Simulation summary

At the PBE+D3(BJ) level, tetradymite-type Sb2SeTe2 (remark: doubtful: the k-points may have missed a band edge, or a crossing of bands) shows a calculated gap between filled and empty levels of 0.060 eV.
At the rev-vdW-DF2 level, a free-standing 2D crystal of Bi2 Ga1 Sb1 Te6 (space group #8) (1 layer thick) shows an energy of formation of -0.09 eV per atom.